Calculated properties

MgCu$_3$B [Amm2, No. 38] by DFT-PBEsol → near-Fermi-level density of states (DOS, window half-width ≈ 0.2 eV) 0.368 states/eV per atom, isotropically averaged Drude plasma energy 6.337 eV, direction-averaged ρλ 9.430 10⁻¹⁶ Ω m²
TiMoS$_3$Se [P3m1, No. 156], +2.25% [11-20] uniaxial strain by vdW-DF-cx → near-Fermi-level density of states (DOS, window half-width ≈ 0.2 eV) 0.359 states/eV per atom, strain energy E$_s$ 4.489 meV per atom, σ (uniaxial, tension positive) 3.315 GPa